Calculated properties

Compound	Space group	Case	Functional	Remark	Isotropic ²⁷Al hyperfine coupling a [MHz]	Axial ²⁷Al hyperfine coupling b (A∥ = a + 2b) [MHz]
theta-aluminium oxide	-	Mg_Al-Si_Al associate, charge -1, spin 1/2, on the Al site with 4 O at a mean 1.77 Å and the Al site with 6 O at a mean 1.93 Å, about C1 symmetry, nucleus: Al with 6 O at 1.86 to 2.00 Å, 3.27 Å from the atom with the most spin	PBEsol on HSE06 geometries	this charge is never the stable one; the isotropic part lacks core polarization	62.8	2.03
wurtzite aluminium nitride	P63mc, hexagonal	Zn_Al-Vac_Al associate, charge -1, spin 3/2, about Cs symmetry, nucleus: Al with 4 N at 1.84 to 1.89 Å, 1.84 Å from the atom with the most spin, mean of 2 alike	HSE06	the isotropic part lacks core polarization	-9.25	0.51
cubic yttrium(III) oxide	-	Al_Y-Vac_O associate, charge +1, spin 1/2, on the Y site with 6 O at a mean 2.28 Å, about C1 symmetry, nucleus: Al with 4 O at 1.83 to 1.88 Å, part of the defect, 3.72 Å from the atom with the most spin	DD-PBE0 on HSE06 geometries	the isotropic part lacks core polarization	-6.03	0.82
tetragonal SrTiO3	I4/mcm	Al on Ti's site next to interstitial H, charge +1, spin 1/2, about C1 symmetry, nucleus: Al with 6 O at 1.85 to 2.06 Å and 1 H at 2.06 Å, part of the defect, 1.89 Å from the atom with the most spin	PBEsol on HSE06 geometries	some of the distortion may be the host's own; the isotropic part lacks core polarization	-19.0	-0.62
sinoite (disilicon dinitride oxide)	-	Al_Si-B_Si associate, charge +1, spin 3/2, about C1 symmetry, nucleus: Al with 1 O at 1.67 Å and 3 N at 1.79 to 1.90 Å, part of the defect, 1.89 Å from the atom with the most spin	PBEsol on HSE06 geometries	the isotropic part lacks core polarization	-12.5	0.23
4H-carborundum	P63mc, hexagonal	Al_Si-Be_Si associate, 4H polytype, charge -1, spin 1, on the hexagonal site of Si and the hexagonal site of Si, about C1 symmetry, nucleus: Al with 4 C at 1.96 to 2.01 Å, part of the defect, 3.63 Å from the atom with the most spin	r2SCAN on HSE06 geometries	the ground state is unsure; rough, as it's sensitive to the k-mesh; the isotropic part lacks core polarization	-8.09	4.31
HfZrO4 (hafnium zirconate)	Pc, monoclinic	Al_Hf-N_O associate, polar orthorhombic phase, Hf and Zr in alternate (001) planes, charge +1, spin 1/2, on the O site with 2 Hf and 1 Zr at a mean 2.11 Å, about C1 symmetry, nucleus: Al with 4 O at 1.81 to 2.00 Å and 1 N at 1.93 Å, part of the defect, 1.93 Å from the atom with the most spin	PBEsol on HSE06 geometries	the isotropic part lacks core polarization	-31.0	0.73